1. As2Se3 (arsenic triselenide) (C2/m): r²SCAN+D4 modulus of elasticity in shear 19 GPa, E-modulus 46 GPa; vs experiment: As2Se3 (amorphous): shear modulus = 7 GPa; As2Se3 (amorphous, glass): Young's modulus = 18.3 GPa